Calculations on the gas-phase reaction CH2CCH2 → CH2CCH + H with a collision-limit estimate on r2SCAN-D4//PBE0-D3(BJ) with Lindemann falloff (remark: not checked against measurements) yield a log10 of the upper-bound first-order rate constant (s⁻¹) at 300 °C under 100 Pa of N2 of -16.7.
With a collision-limit estimate on PBE0-D3(BJ) with Lindemann falloff, we obtain for the gas-phase reaction CH3CHCHN(CH3)CH3 → CH3N(CH3)CHCHCH2 + H (remark: not checked against measurements) a log10 of the upper-bound first-order rate constant (s⁻¹) at 300 °C under 100 Pa of N2 of -13.7.
With a collision-limit estimate on ωB97M-V//PBE0-D3(BJ) with Lindemann falloff, we obtain for the gas-phase reaction IrCl(CO)3 → IrCl(CO)2 + CO (remark: not checked against measurements) a log10 of the upper-bound first-order rate constant (s⁻¹) at 300 °C under 100 Pa of N2 of 2.7.
Calculations on the gas-phase reaction BH2N(C(CH3)(NCH3))(CH3) → CH3NC(CH3)NCH2 + BH3 with transition-state theory on r2SCAN-D4//PBE0-D3(BJ) with Lindemann falloff (remark: the same calculation in ωB97M-V missed its lab check on main-group rates; the saddle lies below the separated products) yield a log10 of the upper-bound first-order rate constant (s⁻¹) at 300 °C under 100 Pa of N2 of -7.4.
With a collision-limit estimate on ωB97M-V//PBE0-D3(BJ) with Lindemann falloff, we obtain for the gas-phase reaction Sc(acac)3 → Sc(CH3C(O)CHCO)(acac)2 + CH3 (acac: acetylacetonate) (remark: not checked against measurements) a log10 of the upper-bound first-order rate constant (s⁻¹) at 300 °C under 100 Pa of N2 of -15.7.
With a collision-limit estimate on ωB97M(2)//PBE0-D3(BJ) with Lindemann falloff, we obtain for the gas-phase reaction AlBrCl2 → AlBrCl + Cl (remark: not checked against measurements) a log10 of the upper-bound first-order rate constant (s⁻¹) at 300 °C under 100 Pa of N2 of -29.4.
With a collision-limit estimate on r2SCAN-D4//PBE0-D3(BJ) with Lindemann falloff, we obtain for the gas-phase reaction MoO2 → MoO + O (remark: not checked against measurements) a log10 of the upper-bound first-order rate constant (s⁻¹) at 300 °C under 100 Pa of N2 of -48.2.
Calculations on the gas-phase reaction Al(CH3CH(CH2)CH3)2(hfac) → Al(CH3CH(CH2)CH3)(hfac) + CH3CH(CH2)CH3 (hfac: hexafluoroacetylacetonate) with a collision-limit estimate on PBE0-D3(BJ) with Lindemann falloff (remark: not checked against measurements) yield a log10 of the upper-bound first-order rate constant (s⁻¹) at 300 °C under 100 Pa of N2 of 0.7.
Calculations on the gas-phase reaction Al(Me-amd)(C2H5)2 → Al(Me-amd)(C2H5)(CH2) + CH3 (Me-amd: N,N'-dimethylacetamidinate) with a collision-limit estimate on CCSD(T)//PBE0-D3(BJ) with Lindemann falloff (remark: not checked against measurements) yield a log10 of the upper-bound first-order rate constant (s⁻¹) at 300 °C under 100 Pa of N2 of -11.8.
Calculations on the gas-phase reaction Ru(CH3)Cp(CO)2 → Ru(CH3)Cp(CO) + CO with a collision-limit estimate on ωB97M(2)//PBE0-D3(BJ) with Lindemann falloff (remark: not checked against measurements) yield a log10 of the upper-bound first-order rate constant (s⁻¹) at 300 °C under 100 Pa of N2 of -0.7.
With transition-state theory on PBE0-D3(BJ)//ωB97M-V with Lindemann falloff, we obtain for the gas-phase reaction Al(Me-amd)(CH3)2 → AlH(CH3)2 + CH3NC(CH3)NCH2 (Me-amd: N,N'-dimethylacetamidinate) (remark: the same calculation in ωB97M-V missed its lab check on main-group rates; the saddle lies below the separated products; a bond opens before this saddle, over an unknown barrier) a log10 of the upper-bound first-order rate constant (s⁻¹) at 300 °C under 100 Pa of N2 of -10.4.
With a collision-limit estimate on PBE0-D3(BJ) with Lindemann falloff, we obtain for the gas-phase reaction CH2CHCHCHCCH → CH2CHCHCCCH + H (remark: not checked against measurements) a log10 of the upper-bound first-order rate constant (s⁻¹) at 300 °C under 100 Pa of N2 of -19.1.
With a collision-limit estimate on CCSD(T)//PBE0-D3(BJ) with Lindemann falloff, we obtain for the gas-phase reaction CH2C(OH)CHCO → CH2C(O)CHCO + H (remark: not checked against measurements) a log10 of the upper-bound first-order rate constant (s⁻¹) at 300 °C under 100 Pa of N2 of -14.3.
Calculations on the gas-phase reaction CH3CH2CH2N(CH3)CH3 → CH3CH2CH2 + N(CH3)2 with a collision-limit estimate on ωB97M-V//PBE0-D3(BJ) with Lindemann falloff (remark: not checked against measurements) yield a log10 of the upper-bound first-order rate constant (s⁻¹) at 300 °C under 100 Pa of N2 of -9.0.
With a collision-limit estimate on ωB97M-V//PBE0-D3(BJ) with Lindemann falloff, we obtain for the gas-phase reaction Al(CH3CH(CH2)CH3)2Cp → Al(CH3CH(CH2)CH3)(CH3CHCH2)Cp + CH3 (remark: not checked against measurements) a log10 of the upper-bound first-order rate constant (s⁻¹) at 300 °C under 100 Pa of N2 of -11.7.
Calculations on the gas-phase reaction SiF2 → SiF + F with a collision-limit estimate on ωB97M-V//PBE0-D3(BJ) with Lindemann falloff (remark: not checked against measurements) yield a log10 of the upper-bound first-order rate constant (s⁻¹) at 300 °C under 100 Pa of N2 of -48.6.
With a collision-limit estimate on ωB97M(2)//PBE0-D3(BJ) with Lindemann falloff, we obtain for the gas-phase reaction Ru(CH2CHCHCH2)(CO)3 → Ru(CH2CHCHCH2)(CO)2 + CO (remark: not checked against measurements) a log10 of the upper-bound first-order rate constant (s⁻¹) at 300 °C under 100 Pa of N2 of 2.5.
Calculations on the gas-phase reaction AlH2(iPr-amd) → AlH2(CH3) + CH3CH(CH3)NC(CH3)NCHCH3 (iPr-amd: N,N'-diisopropylacetamidinate) with transition-state theory on CCSD(T)//PBE0-D3(BJ) with Lindemann falloff (remark: the same calculation in ωB97M-V missed its lab check on main-group rates; the saddle lies below the separated products; a bond opens before this saddle, over an unknown barrier) yield a log10 of the upper-bound first-order rate constant (s⁻¹) at 300 °C under 100 Pa of N2 of -8.5.
Calculations on the gas-phase reaction Al(CH3CH(CH2)CH3)2(dmap) → Al(CH3CH(CH2)CH3)2 + dmap (dmap: 1-dimethylamino-2-propoxide) with a collision-limit estimate on r2SCAN-D4//PBE0-D3(BJ) with Lindemann falloff (remark: not checked against measurements) yield a log10 of the upper-bound first-order rate constant (s⁻¹) at 300 °C under 100 Pa of N2 of -26.1.
Calculations on the gas-phase reaction RuCl2(CO)3 → RuCl(CO)3 + Cl with a collision-limit estimate on CCSD(T)//PBE0-D3(BJ) with Lindemann falloff (remark: not checked against measurements) yield a log10 of the upper-bound first-order rate constant (s⁻¹) at 300 °C under 100 Pa of N2 of -9.2.
With a collision-limit estimate on r2SCAN-D4//PBE0-D3(BJ) with Lindemann falloff, we obtain for the gas-phase reaction SiI3CH3 → SiI2CH3 + I (remark: not checked against measurements) a log10 of the upper-bound first-order rate constant (s⁻¹) at 300 °C under 100 Pa of N2 of -7.8.
With a collision-limit estimate on ωB97M-V//PBE0-D3(BJ) with Lindemann falloff, we obtain for the gas-phase reaction Ir(cod)Cp → IrCp + cod (cod: 1,5-cyclooctadiene) (remark: not checked against measurements; the products need a change of spin) a log10 of the upper-bound first-order rate constant (s⁻¹) at 300 °C under 100 Pa of N2 of -23.4.
With transition-state theory on PBE0-D3(BJ) with Lindemann falloff, we obtain for the gas-phase reaction Co(EtCp)2 → Co(EtCp)(CH3) + cyclo[C(CH2)CHCHCHCH] (remark: the same calculation in ωB97M-V missed its lab check on main-group rates; the saddle lies below the separated products; a ground state's spin is unsure; a bond opens before this saddle, over an unknown barrier; the products need a change of spin) a log10 of the upper-bound first-order rate constant (s⁻¹) at 300 °C under 100 Pa of N2 of -9.6.
Calculations on the gas-phase reaction NH2CH2CH2NH2 → 2 CH2NH2 with a collision-limit estimate on PBE0-D3(BJ) with Lindemann falloff (remark: not checked against measurements) yield a log10 of the upper-bound first-order rate constant (s⁻¹) at 300 °C under 100 Pa of N2 of -8.0.
Calculations on the gas-phase reaction Ta((CH3)3CN)(N(CH3)2)3 → Ta((CH3)3CN)(CH3NCH2)(N(CH3)2) + HN(CH3)2 with transition-state theory on ωB97M-V//PBE0-D3(BJ) with Lindemann falloff (remark: this method missed its lab check on main-group rates; the saddle lies below the separated products) yield a log10 of the upper-bound first-order rate constant (s⁻¹) at 300 °C under 100 Pa of N2 of -4.6.
Calculations on the gas-phase reaction AlH(CH3)Cl → Al(CH3)Cl + H with a collision-limit estimate on r2SCAN-D4//PBE0-D3(BJ) with Lindemann falloff (remark: not checked against measurements) yield a log10 of the upper-bound first-order rate constant (s⁻¹) at 300 °C under 100 Pa of N2 of -14.3.
With a collision-limit estimate on ωB97M-V//PBE0-D3(BJ) with Lindemann falloff, we obtain for the gas-phase reaction N2H4 → NH2NH + H (remark: not checked against measurements) a log10 of the upper-bound first-order rate constant (s⁻¹) at 300 °C under 100 Pa of N2 of -16.8.
With a collision-limit estimate on ωB97M-V//PBE0-D3(BJ) with Lindemann falloff, we obtain for the gas-phase reaction CH3CCC(CH3)O → CH3CCCO + CH3 (remark: not checked against measurements) a log10 of the upper-bound first-order rate constant (s⁻¹) at 300 °C under 100 Pa of N2 of -14.2.
With a collision-limit estimate on CCSD(T)//PBE0-D3(BJ) with Lindemann falloff, we obtain for the gas-phase reaction WBr4 → WBr3 + Br (remark: not checked against measurements) a log10 of the upper-bound first-order rate constant (s⁻¹) at 300 °C under 100 Pa of N2 of -11.9.
With a collision-limit estimate on r2SCAN-D4//PBE0-D3(BJ) with Lindemann falloff, we obtain for the gas-phase reaction CoCl2 → CoCl + Cl (remark: not checked against measurements) a log10 of the upper-bound first-order rate constant (s⁻¹) at 300 °C under 100 Pa of N2 of -27.3.
With a collision-limit estimate on ωB97M-V//PBE0-D3(BJ) with Lindemann falloff, we obtain for the gas-phase reaction RhO2 → RhO + O (remark: not checked against measurements) a log10 of the upper-bound first-order rate constant (s⁻¹) at 300 °C under 100 Pa of N2 of -23.4.
Calculations on the gas-phase reaction Sc(Me-amd)Cp2 → Sc(CH3)Cp2 + CH3NCNCH3 (Me-amd: N,N'-dimethylacetamidinate) with transition-state theory on CCSD(T)//PBE0-D3(BJ) with Lindemann falloff (remark: the same calculation in ωB97M-V missed its lab check on main-group rates; the saddle lies below the separated products; a bond opens before this saddle, over an unknown barrier) yield a log10 of the upper-bound first-order rate constant (s⁻¹) at 300 °C under 100 Pa of N2 of -9.6.